Simulation summary

- Ag solute at the (11-21)[1-100] symmetrical tilt grain boundary in hcp Ru, solute coverage of one atom per 0.84 nm²: r²SCAN (remark: this method missed its lab check) energy change on moving the solute from a substitutional site in bulk Ru to the most stable segregation site -0.49 eV